Simulation summary

formula & symmetry & theory & calculated Eg^dir [eV] \\
\hline
ordered W₀.₅Mo₀.₅O₃ & P2₁ & HSE06@PBE & 3.063 \\